Computed values

| Formula | Space group | System | Functional | Remark | Result |
|---|---|---|---|---|---|
| SiO2 on GaN(1-100) | - | Ga atom (bonded to 1 O at 1.81 Å and 3 N at 1.85 to 2.00 Å; 1.8 Å from the defect's centre; 0.8 Å into the GaN from the interface) at an N dangling bond (backed by three Ga) (charge -1; 0.8 Å into the GaN from the interface) in a stack | r2SCAN ΔSCF on HSE06 geometries | atoms' shifts narrowly missed their lab check; one small model of the interface | Ga 2p binding energy shift with respect to the same atom without the defect -1.13 eV |
| ordered In0.5Al0.5P | P-4m2, no. 115 | S substituting for P, under the most favourable growth conditions for the dopant, Δμ_S = -1.44 eV and Δμ_P = -0.55 eV relative to the elemental phases | r2SCAN with HSE06 band edges | not checked against measurements | energy of formation for net charge +1 with the electron chemical potential at the VBM -0.72 eV; energy of formation for net charge -1 with the electron chemical potential at the VBM 3.59 eV; midgap formation energy 0.41 eV |
| 4H-SiC | - | complex formed by F in an interstitial position and Al substituting for Si, 4H polytype, charge -1, spin 1/2, on the hexagonal site of Si, about C1 symmetry, nucleus: F with 1 Al at 1.77 Å and 1 Si at 1.83 Å, part of the defect, 2.21 Å from the atom with the most spin | DD-PBE0 on HSE06 geometries | this charge is never the stable one | a_iso(¹⁹F) 168 MHz; axial component b of the fluorine-19 hyperfine interaction (A∥ = a_iso + 2b) 127 MHz; local spin population from Voronoi analysis 0.065 electrons |
| amorphous In-Zn oxide (In:Zn = 2:1) | - | O atom (bonded to 1 In and 3 Zn at 1.92 to 2.10 Å), defect-free, quenched sample 3 | r2SCAN meta-GGA | such values missed their lab check; a learned potential made the glass | ¹⁷O quadrupole coupling C_Q (eQV_zz/h) 2.45 MHz; η (EFG) 0.81 |